Within rev-vdW-DF2, solid Os(C10H14)(acac)2 (C10H14 has SMILES CC1=CCC2C=CCC1C2) (molecular crystal, space group P21/c, 4 formula units per primitive cell, hypothetical packing copied from the Ru analogue) is found to have a ⟨Os–O⟩ of 2.090 Å, a ⟨Os–C⟩ of 2.177 Å, a closest approach of hydrogen atoms in different molecules of 2.02 Å, a nearest C–H distance between neighboring molecules of 2.63 Å and a nearest O–H distance between neighboring molecules of 2.48 Å.